GdTi2Mn3 (space group P4/mmm) | MACE-MPA-0 (machine-learned potential) (remark: not the ground state) | mean atomic volume: 16.0 A^3/atom
PbSnZn2Te4 (space group C2/m) | PET-MAD-S 1.6 (machine-learned potential) (remark: without LO-TO splitting) | maximum zone-center phonon frequency (no LO-TO splitting): 134 1/cm
SnSi2P3 (space group P1) | r2SCAN+D3(BJ) | formation energy: -0.08 eV atom⁻¹
Sr2Co2GaGe (space group P4mm) | HSE (remark: doubtful: a missing or small moment may come from starting with too little spin, or none) | near-Fermi-level density of states (DOS, window half-width ≈ 0.2 eV): 0.549 states/eV per atom | arithmetic mean of the Voigt and Reuss shear moduli: 25.54 GPa | isotropic Young's modulus in the Voigt–Reuss–Hill (VRH) scheme: 59.45 GPa | C11: 127.0 GPa | C12: 8.02 GPa | C13: 14.53 GPa